Computed values

We ran DFT-r2SCAN on a pair made of a fluorine-on-oxygen substitution and a silicon-on-germanium substitution in alpha-quartz germanium oxide in #152 (charge +1, C1 symmetry, local vibrational mode: the 7th highest of 9, in a phonon gap) (remark: its lab check passed, but had no case like this) and found that its harmonic frequency is 409 cm^-1 and its harmonic frequency with the defect's ²⁸Si replaced by ³⁰Si is 407 cm^-1.